DFT results

Task: estimate the r²SCAN+rVV10 result for a sheet of graphite (carbon) (space group P6₃/mmc, no. 194) (number of layers: 2).
Answer: cleaving energy 0.43 J/m²

Q: What does PBE+D3(BJ) give for a sheet of Be₂PI (space group R3m, no. 160) (number of layers: 2)?
A: The cleaving energy is 0.47 J/m².

Task: estimate the PBE+D3(BJ) result for a sheet of paraguanajuatite (bismuth selenide) (number of layers: 3).
Answer: cleaving energy 0.41 J/m²

Task: estimate the LDA result for a sheet of CdCl₂ (cadmium chloride) (space group P-4m2, no. 115) (1-layer).
Answer: cleaving energy 0.27 J/m²

Q: What does rev-vdW-DF2 give for a sheet of FeSe (iron selenide) (space group P4/nmm, no. 129) (1-layer) (remark: doubtful)?
A: The cleaving energy is 0.38 J/m².

Q: What does rev-vdW-DF2 give for a sheet of YCl (yttrium monochloride) (space group R-3m, no. 166) (number of layers: 2)?
A: The cleaving energy is 0.23 J/m².

Q: What does PBE+D3 give for a sheet of ordered GaSe₀.₅S₀.₅ (space group P3m1, no. 156) (1-layer)?
A: The cleaving energy is 0.27 J/m².

Task: estimate the PET-OMat-S+D3(BJ) (machine-learned potential) result for a sheet of WSSe (space group P-3m1) (1 layer).
Answer: cleaving energy 0.55 J/m²

Task: estimate the PET-MAD-S 1.6+D3(BJ) (machine-learned potential) result for a sheet of BiSb₃Te₆ (space group Pm, no. 6) (1-layer).
Answer: cleaving energy 0.36 J/m²

Q: What does CHGNet 0.3.0+D3(BJ) (machine-learned potential) give for a sheet of 24H-cadmium iodide (number of layers: 4)?
A: The cleaving energy is 0.23 J/m².

Task: estimate the PBE+D3(BJ) result for a sheet of tolbachite (copper(II) chloride) (number of layers: 3).
Answer: cleaving energy 0.22 J/m²

Q: What does PBE+D3(BJ) give for a sheet of BiSb₃Se₂Te₄ (space group Pm, no. 6) (number of layers: 2)?
A: The cleaving energy is 0.44 J/m².

Task: estimate the PBE+D3(BJ) result for a sheet of Bi5SbSeTe8 (space group Cm) (1 layer).
Answer: cleaving energy 0.43 J/m²

Q: What does PBE+rVV10L give for a sheet of BiSbTe₃ (space group R3m, no. 160) (number of layers: 2)?
A: The cleaving energy is 0.33 J/m².

Task: estimate the MACE-MPA-0+D3(BJ) (machine-learned potential) result for a sheet of skippenite (Bi2Se2Te) (space group R-3m) (2 layers).
Answer: cleaving energy 0.39 J/m²

Q: What does PBE+D3(BJ) give for a sheet of Mo2SeTe3 (space group Pm) (1 layer)?
A: The cleaving energy is 0.57 J/m².

Task: estimate the PBE+D3(BJ) result for a sheet of HfSnSe4 (space group C2/m) (1 layer).
Answer: cleaving energy 0.38 J/m²

Task: estimate the PET-OMat-S+D3(BJ) (machine-learned potential) result for a sheet of Sb₂Te₃ (antimony telluride) (space group R-3m, no. 166) (number of layers: 2).
Answer: cleaving energy 0.38 J/m²

Task: estimate the rVV10 result for a sheet of SnO (space group Pnma) (4 layers).
Answer: cleaving energy 0.40 J/m²

Q: What does SevenNet-l3i5+D3(BJ) (machine-learned potential) give for a sheet of InScTe₃ (space group Cm, no. 8) (1-layer)?
A: The cleaving energy is 0.44 J/m².

Task: estimate the PET-OMat-S+D3(BJ) (machine-learned potential) result for a sheet of ZrPI (space group P3m1, no. 156) (number of layers: 4).
Answer: cleaving energy 0.50 J/m²

Task: estimate the r²SCAN+D3(BJ) result for a sheet of HfSSe (space group C2/m, no. 12) (number of layers: 2).
Answer: cleaving energy 0.33 J/m²

Q: What does PBE+D3(BJ) give for a sheet of HfSnS₄ (space group C2/m, no. 12) (number of layers: 2)?
A: The cleaving energy is 0.36 J/m².

Q: What does PET-OMat-S+D3(BJ) (machine-learned potential) give for a sheet of 1T-SnSSe (1-layer)?
A: The cleaving energy is 0.34 J/m².

Task: estimate the SevenNet-l3i5+D3(BJ) (machine-learned potential) result for a sheet of ordered AlTe₀.₅Se₀.₅ (space group R3m, no. 160) (number of layers: 3).
Answer: cleaving energy 0.24 J/m²

Q: What does r²SCAN+D3(BJ) give for a sheet of ZrSSe (space group P3m1, no. 156) (number of layers: 5)?
A: The cleaving energy is 0.36 J/m².

Q: What does rev-vdW-DF2 give for a sheet of PbGeS3 (space group P21/c) (2 layers)?
A: The cleaving energy is 0.42 J/m².

Q: What does PBE+D3(BJ) give for a sheet of ordered In₀.₅Ga₀.₅Se (space group R3m, no. 160) (number of layers: 3)?
A: The cleaving energy is 0.32 J/m².

Q: What does LDA give for a sheet of BN (space group P-6m2) (3 layers)?
A: The cleaving energy is 0.16 J/m².

Task: estimate the PBE+D3(BJ) result for a sheet of BiIn2SbTe6 (space group Cm) (2 layers).
Answer: cleaving energy 0.44 J/m²

Task: estimate the r²SCAN+D3(BJ) result for a sheet of SbBr3 (space group R-3) (4 layers).
Answer: cleaving energy 0.16 J/m²

Q: What does r²SCAN+D3(BJ)-ATM give for a sheet of ordered W₀.₅Mo₀.₅Se₂ (space group Pmmn, no. 59) (number of layers: 3)?
A: The cleaving energy is 0.33 J/m².